First-principles data

1. H-H bond scission in adsorbed H2 to give 2 H* on Mo(110) precovered by 5.3 Cl nm⁻², in-plane cell area 1.12 nm²: optB88-vdW//rev-vdW-DF2 (remark: not checked against measurements) reaction energy for separately adsorbed reactants and products -0.95 eV
2. bare Co(0001), reaction Ru(dmbd)(CO)3 → Ru(dmbd)(CO)2* + CO* (Ru(dmbd)(CO)3 = tricarbonyl(2,3-dimethylbutadiene)ruthenium), 0.84 nm² cell: RPBE//r²SCAN+rVV10 (remark: not checked against measurements) ΔE, separated reactants → adsorbed products, annealed surface -0.67 eV
3. c-[CCHCHCHCH]* + O* → c-[CCCHCHCH]* + OH* on Rh(211): RPBE//rev-vdW-DF2 (remark: not checked against measurements) reaction energy for separately adsorbed reactants and products 0.17 eV
4. formation of EtCp_ads and H_ads from EtCpH_ads on the Ru(10-15) slab, EtCpH: 1-ethylcyclopentadiene: RPBE//rev-vdW-DF2 (remark: not checked against measurements) reaction energy for separately adsorbed reactants and products -0.30 eV
5. borophosphosilicate glass with three B and two P to 14 Si (modelled as Si28B6P4O75), reaction B-O + NH3 → B-NH2 + H-O of one molecule with one B-O bond, at one 1.36 Å bond picked for a low product, with the attacked B bonded to 3 O, and the leaving O to 1 B and 1 Si at an angle of 149° to the bond: PBE0-D3(BJ) on r²SCAN+rVV10 geometries (remark: the same calculation in r2SCAN+rVV10 missed its lab check on reaction energies; the glass is a bond-switching model; other bonds change too) ΔrE relative to the infinitely separated molecule and glass, negative if exoergic -0.75 eV
6. amorphous SiO2 with 4.1 OH per nm², reaction [C5H15N2Si]* + Ru(tmm)(CO)3 → [C5H15N2Si]Ru(tmm)(CO)2* + CO (Ru(tmm)(CO)3 = tricarbonyl(trimethylenemethane)ruthenium) at a full inhibitor layer of tris(dimethylamino)(methyl)silane (bound by SiMe(NMe2)3 + H* → SiC5H15N2* + C2H7N; 1.4 per nm²), less one molecule per cell,, 1.45 nm² cell: ωB97M-V//r²SCAN+rVV10 (remark: not checked against measurements; one patch of a glass that a learned potential made; the slab has a lower form) ΔE_rxn (separated reactants → adsorbed products) 0.43 eV, reaction energy including product desorption, relative to the separated reactants 0.70 eV
7. CH3CCH* → CH3CC* + H* on the Si-terminated CoSi2(111) surface: RPBE//rev-vdW-DF2 (remark: not checked against measurements) reaction energy for separately adsorbed reactants and products 0.77 eV
8. reaction (MeCp)* → cyclo[C(CH2)CHCHCHCH]* + H* on Pt(111): optB88-vdW//rev-vdW-DF2 (remark: not checked against measurements) reaction energy for separately adsorbed reactants and products -0.24 eV
9. H-precovered 4H-SiC(000-1) surface with bilayer steps, bare only where the reaction needs open sites, reaction Br* + H* → HBr(g) (recombinative desorption) at two neighbouring atoms of a step's edge (Si-Br and Si-H), A = 2.62 nm² per surface cell: r²SCAN+rVV10 (remark: not checked against measurements) reaction energy to the adsorbed products, before desorption 3.86 eV
10. a-SiN:H ([H] = 20 at.%, cell composition Si44N62H26), reaction Si-N + H2O → Si-OH + H-N of one molecule with one Si-N bond, at one 1.79 Å bond picked for a low transition state and for a low product, with the attacked Si bonded to 1 H and 3 N, and the leaving N to 1 H and 2 Si at angles of 109° and 136° to the bond: r²SCAN on r²SCAN+rVV10 geometries (remark: the same calculation in r2SCAN+rVV10 missed its lab check on reaction energies; the glass is a bond-switching model; includes a lasting rearrangement of the glass) ΔrE relative to the infinitely separated molecule and glass, negative if exoergic -1.36 eV
11. non-crystalline Al2O3 with 7.2 surface OH groups per square nanometer, reaction C3H9OSi* + H2O → C3H10OSi + OH* at a full inhibitor layer of (dimethylamino)trimethylsilane (bound by SiMe3(NMe2) + H* → SiC3H9* + C2H7N; 2.7 per nm²), A = 1.11 nm² per cell: optB88-vdW//r²SCAN+rVV10 (remark: r2SCAN+rVV10 missed its lab check on layers' densities and losses; one patch of a glass that a learned potential made; other bonds change too; the slab has a lower form) ΔE_rxn (separated reactants → adsorbed products) -0.19 eV, reaction energy including product desorption, relative to the separated reactants 0.78 eV, gaseous product desorption energy 0.97 eV
12. TiNBr(a) → TiBr(a) + N(a) step on the TiN(100) slab with a terminating layer of N and Ti atoms: optB88-vdW//rev-vdW-DF2 (remark: this method puts whole depositions too far uphill) reaction energy for separately adsorbed reactants and products 3.05 eV
13. splitting of surface-bound HCl into adsorbed chlorine and hydrogen atoms on Co/Si-terminated CoSi(100): optB88-vdW//rev-vdW-DF2 (remark: not checked against measurements) reaction energy for separately adsorbed reactants and products -0.93 eV
14. the reaction Ti(N(CH3)2)2(C2H4)Cl* → Ti(N(CH3)2)2Cl* + C2H4* on Al-terminated γ-TiAl(110): rev-vdW-DF2 (remark: this method puts whole depositions too far uphill) reaction energy for separately adsorbed reactants and products 0.03 eV
15. reaction Ni(tmeda)Cl* + AlH3Cl* → NiH(tmeda)Cl* + AlH2Cl* on Al/Ni-terminated NiAl(110), tmeda: tetramethylethylenediamine: r²SCAN+rVV10//rev-vdW-DF2 (remark: this method puts whole depositions too far uphill) reaction energy for separately adsorbed reactants and products -0.24 eV
16. decomposition of adsorbed CH3C(CH)O to adsorbed CH3CO and adsorbed CH on the Ir(211) surface: rev-vdW-DF2 (remark: not checked against measurements) reaction energy for separately adsorbed reactants and products -0.50 eV
17. Al(CH3)2Cl2* → Al(CH3)2Cl* + Cl* on the Al-terminated Al3Ta(110) surface: optB88-vdW//rev-vdW-DF2 (remark: this method puts whole depositions too far uphill) reaction energy for separately adsorbed reactants and products -0.07 eV
18. (110) face of silicon capped with hydrogen atoms, reaction Cl(g) + H* → HCl(g) (abstraction by a radical) at a surface Si atom, A = 1.25 nm² per surface cell: HSE06-D3(BJ)//r²SCAN+rVV10 with a CCSD(T) cluster correction (remark: not checked against measurements) E_rxn (separated products vs. separated reactants) -0.98 eV, energy of reaction from isolated reactants to adsorbed products, before any product desorbs -1.13 eV, ΔE_des of the gaseous product 0.16 eV
19. reaction Ti(CH3)* → Ti* + CH3* on Si-terminated C49-TiSi2(021) (axes a < c < b): RPBE//rev-vdW-DF2 (remark: this method puts whole depositions too far uphill) reaction energy for separately adsorbed reactants and products -0.24 eV
20. reaction SiCl* → Cl* + Si* on Si-terminated HfSi(210) (axes b < c < a): r²SCAN+rVV10//rev-vdW-DF2 (remark: not checked against measurements) reaction energy for separately adsorbed reactants and products -0.58 eV
21. surface reaction MoO2(NH)Br2(ads) → MoO2Br2(ads) + NH(ads) on Mo/N-terminated β-Mo2N(001): r²SCAN+rVV10//rev-vdW-DF2 (remark: this method puts whole depositions too far uphill) reaction energy for separately adsorbed reactants and products -1.38 eV
22. H-covered Si0.75Ge0.25(001)-2×1, strained to the lattice of Si (−1.0%), reaction H* + H* → H2(g) (recombinative desorption) at neighbouring atoms of two dimers in one row (Si-H and Ge-H), 2.36 nm² cell: r²SCAN+rVV10 (remark: not checked against measurements; one random arrangement of the alloy) ΔE to the non-interacting products (reaction energy) 2.05 eV, reaction energy to the adsorbed products, before desorption 2.00 eV, ΔE_des of the gaseous product 0.05 eV
23. HCO* → CO* + H* on the N-terminated ε-TaN(10-11) surface: optB88-vdW//rev-vdW-DF2 (remark: not checked against measurements) reaction energy for separately adsorbed reactants and products 0.45 eV
24. CCCCC(a) → CCC(a) + C2(a) at the Si-terminated NbSi2(10-12) surface: r²SCAN+rVV10//rev-vdW-DF2 (remark: not checked against measurements; the surface itself rearranges) reaction energy for separately adsorbed reactants and products -0.41 eV
25. W(110) with a terrace F density of 3.5 per nm², etch step *WO2 + *F → WO2F(g) (the W is an adatom, and takes F from the terrace), surface area of 1.13 nm² per cell: r²SCAN+rVV10 (remark: not checked against measurements) reaction energy to the adsorbed products, before desorption -0.17 eV
26. reaction Mo((CH3)3CN)2(CH3NCH2)(N(CH3)2)* → Mo((CH3)3CN)2(N(CH3)2)* + CH3NCH2* on Si-terminated hexagonal MoSi2(10-11): rev-vdW-DF2 (remark: this method puts whole depositions too far uphill) reaction energy for separately adsorbed reactants and products -1.21 eV
27. F-terminated wurtzite ZnO(10-10) with 11.9 F/nm², ligand transfer F* + Si(CH3)3(NMe2) → NMe2* + SiF(CH3)3, which hands NMe2 to a top Zn atom (originally bonded to 4 F and 1 O), surface area of 1.34 nm² per cell: rev-vdW-DF2//r²SCAN+rVV10 (remark: not checked against measurements; its electronic state is in doubt; the path was followed in a higher electronic state; the surface is metastable, as it has a lower form) energy of reaction from the isolated reactants to the adsorbed products, without desorption -0.59 eV
28. bare NiSi(010), in the setting Pnma, whose b is the shortest axis, reaction HfCl4 → HfCl3* + Cl* at a full inhibitor layer of butanethiol (bound by BuSH → C4H9S* + H*; 4.4 per nm²), 1.13 nm² cell: r²SCAN+rVV10 (remark: not checked against measurements; other bonds change too; the slab has a lower form) ΔE_rxn (separated reactants → adsorbed products) 0.19 eV
29. CH3NH(a) → CH3(a) + NH(a) at the Si-terminated TaSi2(10-12) surface: optB88-vdW//rev-vdW-DF2 (remark: not checked against measurements; the surface itself rearranges) reaction energy for separately adsorbed reactants and products -0.77 eV
30. reaction SiH* → H* + Si* on Si-terminated TiSi(210) (axes b < c < a): r²SCAN+rVV10//rev-vdW-DF2 (remark: not checked against measurements) reaction energy for separately adsorbed reactants and products -0.12 eV
31. organosilicate glass (SiCOH) with one methyl group to each Si (modelled as Si22C22O33H66), reaction Si-O + H2O → Si-OH + H-O of one molecule with one Si-O bond, at one 1.62 Å bond picked for a low transition state, with the attacked Si bonded to 3 O and 1 C, and the leaving O to 2 Si at an angle of 152° to the bond: r²SCAN on r²SCAN+rVV10 geometries (remark: the same calculation in r2SCAN+rVV10 missed its lab check on reaction energies; the glass is a bond-switching model) ΔrE relative to the infinitely separated molecule and glass, negative if exoergic 0.16 eV
32. SiClI(ads) → SiI(ads) + Cl(ads) on Si-terminated IrSi(011) (axes b < a < c): r²SCAN+rVV10//rev-vdW-DF2 (remark: not checked against measurements; an adsorbate has partly split) reaction energy for separately adsorbed reactants and products 0.08 eV